Calculated properties

## a single W adatom on graphene
r2SCAN+rVV10 results
remark: functionals disagree on its spin
shortest adatom–C bond length at the saddle point of the hop with the lowest activation energy: 2.34 Å
perpendicular height at the transition state for the most favourable hop, referenced to the clean surface's highest atom: 2.41 Å
Bader charge at the transition state of the lowest-barrier hop: 0.34 e
adatom spin moment magnitude (Hirshfeld) at the lowest-barrier hopping saddle point: 5.11 μB